Computed values

compound & symmetry & system & method & remark & result \\
\hline
LuCd & - & (110)-oriented film, approximately 13 Å thick, with Hg on the outermost Cd sites & HISS+SOC & - & DOS near E$_{F}$ (about ±0.2 eV) 0.421 states/eV per atom \\
BaMgGa$_{3}$(100) & I$\bar{4}$m2, #119 & t$_{film}$ = 6.8 Å & HSE06 & doubtful: it includes the strain energy of another functional's geometry & surface energy σ 0.86 J m-2 \\
Nb$_{8}$MoRh$_{7}$ & Fmmm, #69 & near configuration & PBEsol & doubtful & E(pair) − E(isolated defects) -0.182 eV \\
ordered Ta$_{0.625}$Nb$_{0.375}$(110) & P4/mmm, #123 & t$_{film}$ = 9.3 Å & PBEsol & - & work function 4.72 eV \\
LaSc3Al8 & P3m1 & neutral Sc vacancy (next to 12 Al, 1 La and 3 Sc), 36-atom cell & TASK & - & DOS near E$_{F}$ (about ±0.4 eV) 0.484 states/eV per atom \\
TaNb$_{2}$Mo$_{2}$Si$_{10}$ & Fmmm, #69 & neutral antisite niobium on the molybdenum sublattice, 45-atom simulation cell & HSE06 & - & DOS near E$_{F}$ (about ±0.4 eV) 0.224 states/eV per atom \\
HfTi3C2N2 & P4mm & - & r2SCAN & - & DOS near E$_{F}$ (about ±0.2 eV) 0.268 states/eV per atom \\
Ga$_{5}$N$_{2}$As$_{3}$ & C2, #5 & neutral gallium interstitial, 30-atom simulation cell & PBEsol & - & DOS near E$_{F}$ (about ±0.4 eV) 0.109 states/eV per atom \\
KInTe$_{2}$ & I4/mcm, #140 & neutral antisite tellurium on the indium sublattice, 32-atom simulation cell, with respect to the elemental phases & mBEEF & doubtful: it includes the strain energy of another functional's geometry & energy of formation 2.55 eV \\
HfZrTa2Ge2 & I4mm & - & PBEsol & - & DOS near E$_{F}$ (about ±0.4 eV) 0.486 states/eV per atom \\
Zr3Pt2Se10 & C2/m & - & HSE06+D3 & - & average volume per atom 24.6 Å³ per atom \\
ordered Zr$_{0.25}$Ti$_{0.75}$O$_{2}$ & P$\bar{4}$m2, #115 & neutral titanium interstitial, 48-atom simulation cell, with respect to the elemental phases & SevenNet-l3i5 (machine-learned potential) & - & energy of formation -0.46 eV \\
Sn$_{2}$Si$_{5}$CGe$_{6}$ & P1, #1 & neutral silicon monovacancy (site 5 of 5), 28-atom simulation cell & PBEsol & - & avg. 1NN radial relaxation around the defect (+ outward, − inward) -0.518 angstrom; largest displacement of a host atom 1.890 angstrom \\
NaAg$_{2}$BiBr$_{6}$ & R3, #146 & - & WC & - & calculated largest energy gap near the Fermi level 2.220 eV; calculated occupied-unoccupied gap 2.220 eV \\
YHOSe & P2$_{1}$/m, #11 & - & r2SCAN+D3(BJ)-ATM & - & average volume per atom 16.6 Å³ per atom \\
TaNbPt$_{4}$Al$_{10}$ & Cmmm, #65 & - & PBEsol & - & average volume per atom 15.1 Å³ per atom \\